Calculated properties

[PBEsol] Ta [Im3̄m], (110)-oriented surface, 11.6 Å film: surface energy γ = 2.57 J m-2 [lab value: Ta (bcc, Im-3m): mean surface energy = 2.9 J/m² (best value, extrapolated to 0 K)]
[LDA] NiCoSi₄ [Imma], neutral V(Si) (next to 1 Co and 3 Ni), 24-atom cell, from the pure elements (remark: doubtful: it includes the strain energy of another functional's geometry): E_f = 2.42 eV
[PBEsol] hcp Tc, (0001)-oriented surface, 13.2 Å film: DOS within ~0.2 eV of EF = 0.792 states/eV per atom
[PBE] InCuSe₂ [R3m], (112̄0)-oriented surface, 8.3 Å film: electron affinity (EA) = 4.55 eV [lab value: InCuSe2 (chalcopyrite, I-42d): electron affinity = 4.7 eV]
[PBE] TiNb2CN2 [Imm2], (010) surface, 4.3 Å film: workfunction = 3.06 eV
[r2SCAN] KAsF₆ [R3̄], (112̄0)-oriented surface, 3.7 Å film: ionization potential = 9.89 eV
[PBE] ordered Si₀.₅Sn₀.₂₅Ge₀.₂₅ [P4/mmm]: unit-cell edge length a = 3.860 Å, lattice parameter c = 5.495 Å, theoretical density = 5.020 g/cm³, mean nearest-neighbour distance = 2.729 Å, closest atom–atom distance = 2.729 Å
[PET-OMAD-S (machine-learned potential)] CdSiH6 [R-3], neutral Cd vacancy, 32-atom cell, from the pure elements (remark: doubtful: it relaxed to a cell whose proportions differ from the given one's by over 8%): E_f = 1.93 eV
[HSE06] P, Sb(P) in a sheet, under +0.8% of biaxial strain in its plane, 6.25% Sb (remark: doubtful): electron affinity (EA) = 3.73 eV
[PET-OMat-S (machine-learned potential)] CoAuIn2Al2 [R-3m]: heat of formation = -0.23 eV atom⁻¹
[revTPSS] rhombohedral BiI₃: electron effective mass = 0.56 m_0
[PBEsol] ordered Zr₀.₅Ti₀.₅Ge [Amm2], (010)-oriented surface, 3.9 Å film: workfunction = 4.03 eV
[HSE06] PtSSe, nanosheet (remark: doubtful): electron affinity (EA) = 4.63 eV
[PBEsol] hexagonal ReB₂, S(B), 1 in 16: ΔE_sub = 2.91 eV
[r2SCAN+rVV10] V2H [C2/m], Bi substituting for V, 1 in 24: DOS within ~0.4 eV of EF = 0.561 states/eV per atom
[PBEsol] SnGa₂CdO₆ [P3̄m1], neutral Sn(Ga), 30-atom cell, from the pure elements: E_f = 1.30 eV
[PBE] dhcp Al [P6₃/mmc], neutral V(Al) (site 2 of 2), 48-atom cell (remark: doubtful): DOS within ~0.4 eV of EF = 0.434 states/eV per atom
[PBE] L12 SnPd₃ [Pm3̄m], (111)-oriented surface, 9.3 Å film: surface energy γ = 1.13 J m-2
[LDA] WSSe [Cm], nanosheet, 3 layers (remark: doubtful): electron affinity (EA) = 4.23 eV
[r2SCAN] chalcopyrite AlCuS₂, neutral Al(Cu), 32-atom cell, from the pure elements (remark: doubtful: it includes the strain energy of another functional's geometry): E_f = 3.19 eV
[PET-MAD-S 1.6 (machine-learned potential)] NbVP2 [Imm2]: compression modulus = 173 GPa
[PBE+D3] InSb3Se3Te3, sheet (remark: doubtful): ionization potential = 5.29 eV
[PBEsol] Al₁₁La₃ [C2/m], neutral V(La) (site 2 of 2), 28-atom cell, La-rich: E_f = 3.45 eV
[r2SCAN+rVV10] FeSiO3 [C2/c], (001) surface, 7.5 Å film: electron affinity (EA) = 4.63 eV